Compound	Symmetry	System	Method	Remark	Result
amorphous CaMgSi2O6	-	reaction Mg-O + HF → Mg-F + H-O of one molecule with one Mg-O bond, at one 1.9 Å bond picked for a low transition state, with the attacked Mg bonded to 4 O, and the leaving O to 1 Si and 1 Mg at an angle of 141° to the bond, before the molecule comes	r2SCAN+rVV10	a learned potential made the glass	net atomic charge on the attacked Mg (Bader) 1.69 e; leaving O Bader charge -1.61 e
2H-MoS$_2$	P6$_3$/mmc, no. 194	Cl$_{\mathrm{S}}$ center, spin-polarized, total moment 0 μB at charge state +1 and 1 μB at charge state 0	r2SCAN meta-GGA	such values missed their lab check	Franck–Condon shift d$_{FC}$ in charge state +1, from the geometry of charge state 0 0.22 eV; HR factor, q = +1, starting at the q = 0 geometry 7.0; accepting-mode phonon energy ħΩ for charge state +1, along the +1/0 configuration coordinate 32 meV; accepting-mode phonon energy ħΩ for charge state 0, along the +1/0 configuration coordinate 18 meV; PL band width W(0 K) for hole capture by the 0 state 0.20 eV
splitting of the Si–Si bond of the SiGe model cluster Si(OH)$_3$-Si(SiH$_3$)$_2$GeH$_3$ in water with OH⁻ as the etching species	-	3 additional explicit water molecules, 1 M etchant, associative mechanism	LC-ωPBE-D3(BJ)/SMD//B3LYP-D4	this method missed its lab check; in ωB97M-V/SMD it lies below a neighboring minimum, so is no barrier from that side	ΔG(TS2, Si–Si cleavage) vs. separated reactants at 25 °C 24.9 kJ mol⁻¹
Ti$_2$AlC	P6$_3$/mmc, no. 194	Sb diffusion via vacancies, on the Al sublattice, in a pair with one Al vacancy	PBEsol on r2SCAN geometries	the same calculation in r2SCAN missed its lab check	activation energy of diffusion at a fixed vacancy concentration 0.69 eV
zinc-blende BP	F-43m	H on P's site, charge +2, H relaxed off the site, no free-carrier scattering, 1e20 defects/cm³	PBEsol (partly with r2SCAN force constants) + T-matrix and Boltzmann transport	the same calculation in r2SCAN missed its lab check on dopants that give free carriers; from a small supercell, whose images affect the defect strongly	mean phonon-defect scattering rate τ⁻¹ at 1.5 THz from the mass perturbation V$_M$ alone 0.034 ns⁻¹; mean phonon-defect scattering rate τ⁻¹ at 2 THz from the mass perturbation V$_M$ alone 0.11 ns⁻¹; mean phonon-defect scattering rate τ⁻¹ at 3 THz from the mass perturbation V$_M$ alone 0.51 ns⁻¹; mean phonon-defect scattering rate τ⁻¹ at 4 THz from the mass perturbation V$_M$ alone 1.6 ns⁻¹; mean phonon-defect scattering rate τ⁻¹ at 6 THz from the mass perturbation V$_M$ alone 7.9 ns⁻¹; mean phonon-defect scattering rate τ⁻¹ at 8 THz from the mass perturbation V$_M$ alone 28 ns⁻¹
cubic Y2O3	Ia-3	vanadium (V, which isn't a vacancy) on Y's site, on the Y site with 6 O neighbours at a mean 2.28 Å, net spin 2 μB at charge 0 and 3 μB at charge -1	DD-r2SCAN	such values missed their lab check	Franck–Condon shift d$_{FC}$ in charge state 0, from the geometry of charge state -1 1.38 eV; HR factor, q = 0, starting at the q = -1 geometry 24; accepting-mode phonon energy ħΩ for charge state 0, along the 0/-1 configuration coordinate 55 meV; Franck–Condon shift d$_{FC}$ in charge state -1, from the geometry of charge state 0 1.34 eV; HR factor, q = -1, starting at the q = 0 geometry 25; accepting-mode phonon energy ħΩ for charge state -1, along the 0/-1 configuration coordinate 49 meV
clean Ge(100)-p(2×2) surface with asymmetric dimers	-	N atom (bonded to 3 C, and to Ge of the surface) of intact adsorbed NMe3, adsorbed at a surface density of 0.78 × 10¹⁴ per cm²	r2SCAN on r2SCAN+rVV10 geometries	-	initial-state Bader charge of N (no core hole) -1.17 e; final-state partial charge on N from Bader analysis, including the charge of the core hole -1.17 e; number of electrons gained by the adsorbate on core-hole formation from Bader analysis, which overestimates the charge transfer 0.29
the product complex of the gas-phase protolysis Ta(N(CH3)2)5 + H2O2 → Ta(N(CH3)2)4(OOH) + HN(CH3)2	-	singlet	ωB97X-D3(BJ)	-	H-N bond distance (bond that forms during the reaction) 1.02 Å; Mayer bond order of the H–N bond formed in the reaction 0.93
non-crystalline In-Ga oxide of metal composition In:Ga = 1:5	-	O atom (bonded to 3 Ga at 1.85 to 2.02 Å), undefected host, quenched structure no. 8	HSE06 on r2SCAN geometries	such values missed their lab check; a learned potential made the glass	electric quadrupole coupling constant C_Q of the O-17 nucleus 7.10 MHz
I-doped ZnSe (F-43m, 3.4×10²⁰ cm⁻³, 1.56% of Se sites substituted)	-	periodically repeated neutral dopants, lattice constants fixed at the undoped r2SCAN values, no SOC	TASK on r2SCAN geometries	the same calculation in HSE06 missed its lab check	Fermi energy measured from the top of the valence band 3.560 eV; shift of the absorption edge to higher energy 0.828 eV; optical effective mass of the conduction electrons 0.322 m0; ω$_p$ (unscreened) 1.21 eV
α-Al$_2$O$_3$	R$\bar{3}$c, no. 167	Ga$_{\mathrm{Al}}$-Cl$_{\mathrm{O}}$ associate, charge 0, spin 1/2, about C1 symmetry, nucleus: O with 3 Al at 1.81 to 1.90 Å and 1 Ga at 2.03 Å, 2.03 Å from the atom with the most spin	r2SCAN on HSE06 geometries	this charge is never the stable one	net spin within the atom's Voronoi cell 0.117 electrons
non-crystalline Ga-Zn oxide of metal composition Ga:Zn = 2:1	-	O atom (bonded to 2 Ga and 1 Zn at 1.80 to 2.10 Å) (the higher in coupling of 2 such), undefected host, quenched structure no. 7	r2SCAN meta-GGA	such values missed their lab check; a learned potential made the glass	electric quadrupole coupling constant C_Q of the O-17 nucleus 5.05 MHz; asymmetry parameter of the nuclear quadrupole interaction 0.46
N vacancy close to the GaN(1$\bar{1}$00)/SiO$_2$ interface	-	0.5 Å into GaN from interface 1, local environment 3 Ga + 1 Si	HSE06 hybrid DFT	one site in one model; a metastable level; the defect moves or rebonds away from this site; includes a wider rearrangement of the stack; this method missed its lab check; includes rebonding	optical (vertical) defect level for charge +2 → +3, referenced to the valence band edge of GaN 0.26 eV; Franck-Condon relaxation energy in charge state +3 after the vertical transition from +2 1.82 eV; ΔQ (+3/+2) 9.9 amu^½ Å
a single Zr adatom on monolayer 1T-ZrS2	-	-	r2SCAN+rVV10	may depend on the cell and k-mesh	nearest-neighbor S distance at the lowest-energy site 2.43 Å; perpendicular height over the clean surface's highest atom, in the most favorable site 1.04 Å; Bader charge q in the most favorable site 1.52 e; size of the adatom's Hirshfeld spin moment at its lowest-energy binding site 0.91 μB
reactant complex of the gas-phase abstraction Ti(N(CH3)2)2Cl2 + H → Ti(CH3NCH2)(N(CH3)2)Cl2 + H2	-	2S+1 = 2	r2SCAN-D4//ωB97X-D3(BJ)	not checked against measurements	enthalpy at 298 K with respect to the infinitely separated reactants -1.7 kJ mol⁻¹
amorphous In-Ga-Zn oxide (In:Ga:Zn = 3:2:1)	-	In atom (bonded to 6 O; 2.74 Å from the defect) at an O vacancy holding two H (charge +2; as one H on metal and a hydroxyl; the missing O was bonded to 3 In and 1 Ga; nearest metals In at 2.1 Å, In at 2.2 Å, Ga at 2.4 Å, In at 2.4 Å and Ga at 3.7 Å)	r2SCAN meta-GGA	such values missed their lab check, which had only other elements; a learned potential made the glass	C_Q(¹¹⁵In) 170 MHz; asymmetry parameter of the nuclear quadrupole interaction 0.85